First-principles data

DFT-PBEsol predicts that neutral V$_\text{Y}$ (site 1 of 2) in ordered YSc$_{0.5}$Ga$_{0.5}$N$_{2}$ (No. 160) (32-atom supercell) (remark: doubtful: the moment doesn't fit the electron count, so bands are partly filled on this k-mesh) has a total spin moment m$_{s}$ of the cell of 0.509 Bohr magnetons and a maximum local spin moment of 0.109 Bohr magnetons.
DFT (r2SCAN) predicts that a (110) slab of clausthalite (PbSe) (thickness t = 13.2 Å) has an EA of 3.57 eV. As measured, PbSe (Fm-3m) has an electron affinity of 4.2 eV.